Computed values

titanium aluminum silicide (TiAl2Si) [I4/mmm, No. 139], (110) facet | r2SCAN | work function 4.0 eV
Fe-Ni-Al compound Fe2Ni5Al [I4/mmm, No. 139] | r2SCAN | volume 11 Å³/atom
Sr-Pd-Ga compound Sr2PdGa [R3m, No. 160] | r2SCAN+rVV10 | net magnetic moment 0.0 μB/atom
Cl2Se2Zr [C2/m, No. 12] | HSE06 | calculated band gap 1.7 eV
iron indium oxide (Fe2InO4) [C2/m, No. 12] | r2SCAN | largest atomic moment 3.51 μB | magnetisation 0.00 T | lead of parallel spins over the best other order -92 meV per magnetic atom
N2RaSi [Cmce, No. 64] | HSE06 | calculated least direct gap 3.91 eV | calculated band gap with spin-orbit coupling 3.82 eV
alpha-Bi2O3 [P2_1/c, No. 14], reaction: cathode_Li | the RPA on a reaction (on r2SCAN's orbitals) | mean voltage with Li down to 1.5 V by the RPA 1.99 V
barium titanium nitride (BaTiN2) [P4/nmm, No. 129] | the RPA on formation and cohesion (on r2SCAN's orbitals) | cohesive energy by the RPA 5.36 eV per atom
neodymium manganese silicide (NdMnSi2) [Cmcm, No. 63] | r2SCAN | volume 19 Å³/atom
BeGeAs2 [I-42d] | r2SCAN | electronic permittivity by r2SCAN 11.08
magnesium zinc sulfide (MgZnS2) [P-4m2, No. 115] | r2SCAN | shear modulus 27 GPa | Young's modulus 70 GPa
CGeTiV [P6_3mc, No. 186] | r2SCAN | shear modulus 112 GPa | Young's modulus 278 GPa